With HSE06, we obtain for nitrogen substituting for oxygen (NO) in RTP (RTP) (site 4a at 0.11 0.81 0.53) an ε(+3/+2) − E_v of 0.53 eV, an E_c − ε(+3/+2) of 4.26 eV, an ε(0/−1) − E_v of 2.32 eV and an E_c − ε(0/−1) of 2.47 eV.

With r²SCAN, we obtain for the Mg_Mo + Mo_Mg antisite pair in Mg3MoO6 (magnesium molybdenum oxide) (R3, #146) (charge: 0) a site-exchange energy for two neighboring atoms of 2.39 eV.

Calculations on the (0 0 1) face of FeCr2Se4 (iron chromium selenide) (C2/m, #12) (top layer Se, then Cr) with r²SCAN yield a specific surface energy of 0.40 J m-2.

Calculations on the (1 1 1) face of YPdPt2 intermetallic (P4/mmm, #123) (top layer YPdPt2, then YPdPt2) with r²SCAN yield a specific surface energy of 1.63 J m-2.